{"formula": "InSb3S6", "sg": "P2_1/m", "xc": "r2SCAN+rVV10 and r2SCAN", "mean polar LO phonon energy [meV]": 24}
{"formula": "BaSi2-type strontium digermanide", "xc": "r2SCAN meta-GGA", "mean polar LO phonon energy [meV]": 17}